DFT results

Formula  Space group  System  Method  Remark  Result
α-Al2O3 (0001) (hydroxylated, bridging OH: 15.3 nm⁻²)  -  N atom (in a molecule with no bond to the surface; bonded to 2 C and Si; accepting an H bond from O; one of 3 alike) of intact adsorbed SiH(NMe2)3, areal coverage of 0.73 per square nanometer  HSE06 ΔSCF on r2SCAN+rVV10 geometries  not checked against measurements  N 1s core-electron binding energy shift (ΔCEBE) from N attached to 2 C and one Si in gaseous (Me2N)3SiH -0.99 eV
H interstitial close to the Si(001)/SiO2 interface  -  depth 0.5 Å in Si (interface 1), bonded to 2 Si in charge state +1 and to 1 Si in charge state -1  HISS  one site in one model; its depth differs with its charge; the same calculation in HSE06 missed its lab check  +1/0 CTL with respect to the VBM of Si 0.96 eV; 0/-1 CTL with respect to the VBM of Si 1.19 eV
otherwise H-covered Si(110)  -  band of the Si-H stretch of SiH bonded to three Si (2 modes per cell) beside the reacting site before the step SiH3CH3(g) → SiH3* + CH3* (at two bonded surface atoms (bare Si and bare Si)), 1.3 nm² cell  PBEsol  -  average bond length for the stretching mode 1.508 Å
ZnMgSe2  P-4m2, no. 115  Zn-site Na, chemically ordered alloy, elemental reservoirs (Δμi = 0 for all species)  r2SCAN+rVV10 with HSE06 band edges  not checked against measurements  formation energy with the Fermi level at midgap 0.18 eV; favored charge state for the Fermi level at the gap center -1 e